V3CoIr2 (C2/m) by MACE-MPA-0 (machine-learned potential) (remark: doubtful: the cell and its end members may not have kept one structure) => formation energy referenced to the P4/mmm phases of VIr and VCo -23.85 meV atom⁻¹